DFT results

Task: estimate the DFT-PBEsol result for a neutral aluminum monovacancy (V$_\text{Al}$) (site 1 of 5) in Al$_{12}$Ga$_{3}$Zn (P4/mmm) (32-atom supercell).
Answer: electronic DOS in a window of about ±0.4 eV centered on the Fermi energy 0.397 states/eV per atom

Q: What does DFT-PBEsol give for a neutral nitrogen monovacancy (V$_\text{N}$) (site 3 of 3) in GaMnMg$_{2}$N$_{4}$ (Pmn2$_{1}$) (32-atom supercell)?
A: The calculated highest occupied to lowest unoccupied eigenvalue gap is 0.199 eV.

Q: What does DFT-PBEsol give for the Ni$_{2}$RuY$_{3}$(101) surface (P4/mmm) (d$_{slab}$ = 12.7 Å)?
A: The surface energy γ is 1.8 J m-2.

Task: estimate the DFT-HSE06 result for neutral tantalum on the vanadium site (Ta$_\text{V}$) in MoV$_{3}$Ta$_{2}$ (R$\bar{3}$m) (24 atoms per supercell, pure elements as reference) (remark: doubtful: it includes the strain energy of another functional's geometry).
Answer: defect formation energy 0.5 eV

Task: estimate the DFT-HSE06 result for the neutral strontium self-interstitial (Sr$_\text{i}$) in SrRaBr$_{4}$ (R$\bar{3}$m) (24-atom supercell) (remark: doubtful: the moment doesn't fit the electron count, so bands are partly filled on this k-mesh).
Answer: calculated max. energy gap near E$_{F}$ 4.952 eV, calculated highest occupied to lowest unoccupied eigenvalue gap 0.000 eV, total spin magnetic moment of the cell 1.75 Bohr magnetons and highest spin magnetic moment among all atomic sites 0.251 Bohr magnetons

Task: estimate the vdW-DF-cx result for a gold dopant on a palladium site (Au$_\text{Pd}$) (next to 3 Ge and 9 Pd) in Pd$_{25}$Ge$_{9}$ (P$\bar{3}$) (sublattice concentration 1/25).
Answer: electronic DOS in a window of about ±0.4 eV centered on the Fermi energy 0.426 states/eV per atom

Q: What does MACE-MPA-0 (machine-learned potential) give for Sr$_{7}$Ba$_{2}$ (P$\bar{3}$m1)?
A: The K$_{0}$ is 11 GPa.

Task: estimate the PET-MAD-S 1.6 (machine-learned potential) result for the Au$_{7}$Pd$_{2}$Ca$_{3}$(100) surface (C2/m) (d$_{slab}$ = 9.0 Å).
Answer: surface energy γ 1.0 J m-2

Task: estimate the DFT-PBEsol result for Mn3Rh (Pm-3m).
Answer: cell volume per atom 11 Å3/atom

Q: What does r2SCAN+SOC give for NbVP (P31m)?
A: The electronic DOS in a window of about ±0.4 eV centered on the Fermi energy is 0.610 states/eV per atom.

Q: What does r2SCAN+SOC give for an indium dopant on a germanium site (In$_\text{Ge}$) in Zr$_{2}$Hf$_{3}$Ge$_{3}$ (P6$_{3}$/mcm) (sublattice concentration 1/12)?
A: The electronic DOS in a window of about ±0.4 eV centered on the Fermi energy is 0.486 states/eV per atom.

Q: What does DFT-PBEsol give for the Ca$_{4}$N$_{2}$ClI(11$\bar{2}$0) surface (R$\bar{3}$m) (d$_{slab}$ = 3.7 Å)?
A: The surface energy γ is 0.6 J m-2.

Q: What does SCAN+rVV10 give for C54 TiSi2 (Fddd)?
A: The electronic DOS in a window of about ±0.4 eV centered on the Fermi energy is 0.349 states/eV per atom.

Task: estimate the HSEsol result for the ZnLi$_{4}$N$_{2}$(11$\bar{2}$0) surface (R$\bar{3}$m) (d$_{slab}$ = 9.0 Å).
Answer: electron affinity (EA) 2.3 eV

Q: What does DFT-PBEsol give for Au$_{5}$Pd (P2/m)?
A: The cell volume per atom is 17 Å3/atom.

Task: estimate the r2SCAN+rVV10 result for Co$_{4}$Mn$_{3}$Si (I4/mmm).
Answer: electronic DOS in a window of about ±0.4 eV centered on the Fermi energy 0.541 states/eV per atom, electron spin polarization in an energy window around E$_{F}$ 71.67 % and highest spin magnetic moment among all atomic sites 3.162 Bohr magnetons

Q: What does DFT-r2SCAN give for Ag$_{4}$Pd$_{4}$Pt (I4/mmm)?
A: The unit cell dimension a is 8.552 Å, the c is 3.918 Å, the calculated density is 12.19 g cm⁻³, the mean nearest-neighbour (NN) spacing is 2.798 Å and the mean bond length at the Ag site for 12-fold coordination is 2.833 Å.

Q: What does DFT-r2SCAN give for MoW$_{2}$Ta (Immm)?
A: The electronic DOS in a window of about ±0.4 eV centered on the Fermi energy is 0.412 states/eV per atom.

Q: What does DFT-r2SCAN give for a neutral aluminum monovacancy (V$_\text{Al}$) (site 1 of 4) in Al$_{3}$P$_{2}$As (P$\bar{4}$m2) (48-atom supercell)?
A: The average outward breathing displacement of the defect's nearest neighbours is 0.176 Å and the largest displacement of a host atom is 0.198 Å.

Q: What does MACE-MPA-0 (machine-learned potential) give for Ag$_{6}$RbCsTe$_{2}$S$_{2}$ (Cm)?
A: The cell volume per atom is 36 Å3/atom.

Q: What does DFT-HSE06 give for neutral rhodium on the gallium site (Rh$_\text{Ga}$) in Ga$_{3}$Pd$_{2}$RhMg$_{3}$ (P$\bar{6}$2m) (27-atom supercell)?
A: The electronic DOS in a window of about ±0.4 eV centered on the Fermi energy is 0.337 states/eV per atom.

Q: What does vdW-DF-cx give for the TiHfSe$_{4}$(110) surface (Imma) (d$_{slab}$ = 7.7 Å)?
A: The E$_{vac}$ − E$_{VBM}$ is 5.3 eV.

Q: What does PET-OMAD-S (machine-learned potential) give for AgNa$_{5}$As$_{2}$S$_{8}$ (Pm)?
A: The cell volume per atom is 25 Å3/atom.

Q: What does DFT-r2SCAN give for neutral gallium on the indium site (Ga$_\text{In}$) in Ga$_{6}$In$_{2}$As$_{3}$Sb$_{5}$ (Fmm2) (32-atom supercell)?
A: The average outward breathing displacement of the defect's nearest neighbours is -0.128 Å and the largest displacement of a host atom is 0.138 Å.

Task: estimate the DFT (LDA) result for the (11-20) surface of Zr3VIn2C2 (P3m1) (8.1 Å film).
Answer: WF 3.5 eV

Task: estimate the DFT-HSE06 result for the (0001) surface of CdO (P63/m) (7.4 Å film).
Answer: electron affinity (EA) 4.3 eV

Task: estimate the MACE-MPA-0 (machine-learned potential) result for CuBaSbSe$_{3}$ (P2$_{1}$/m).
Answer: lowest zone-center optical phonon frequency (negative if imaginary) 36.29 cm-1

Q: What does DFT-PBEsol give for CoLa$_{2}$Sr$_{2}$Te$_{2}$O$_{12}$ (R$\bar{3}$)?
A: The K$_{0}$ is 109 GPa.

Q: What does r2SCAN+SOC give for a neutral aluminum monovacancy (V$_\text{Al}$) (8-fold site) in Al$_{4}$CoRu$_{3}$ (P4/mmm) (32-atom supercell)?
A: The electronic DOS in a window of about ±0.4 eV centered on the Fermi energy is 0.754 states/eV per atom.

Q: What does DFT-PBEsol give for VFeSb (P63/mmc)?
A: The electronic DOS in a window of about ±0.2 eV centered on the Fermi energy is 1.389 states/eV per atom and the electron spin polarization in an energy window around E$_{F}$ is 12.39 %.

Q: What does DFT-PBEsol give for an indium dopant on a tin site (In$_\text{Sn}$) in SnIrLa (P31m) (sublattice concentration 1/9)?
A: The electronic DOS in a window of about ±0.4 eV centered on the Fermi energy is 0.598 states/eV per atom.

Task: estimate the SevenNet-l3i5 (machine-learned potential) result for a neutral Te vacancy (next to 6 Ge) in Sn2Ge2STe3 (R3m) (32-atom cell, from the pure elements).
Answer: defect formation energy 1.9 eV